Computed values

Formula, Case, Theory, Remark, Initial-state contribution to the Hf 4f7/2 core-level shift relative to Hf bonded to 4 N in gaseous Hf(NMe2)4 [eV]
hydroxylated wurtzite ZnO(0001) surface with 5.6 OH per nm² in bridge sites, "Hf atom (in C6H18HfN3; bonded to 3 N, and to 2 O of the surface) of the adsorbed product of the step O-H* + Hf(NMe2)4 → O-Hf(NMe2)3* + HNMe2, coverage 0.92 per nm²", r²SCAN ΔSCF on r²SCAN+rVV10 geometries, not checked against measurements; the slab has an unscreened polarization field; the product may have lower forms; less sure for a transition metal in a compound, -0.95